Computed values

r2SCAN+SOC gives the (11-20) surface of LaYGeSe [R3m] (8.4 Å film) (remark: doubtful: the gap is so narrow that the bands may be crossed or inverted) a calculated smallest direct gap of 0.205 eV.

HISS+SOC predicts that AgCdGaTe3 [Cm] has a calculated smallest direct gap of 0.834 eV and a reciprocal of the direction-averaged inverse hole effective mass of 0.177 m₀.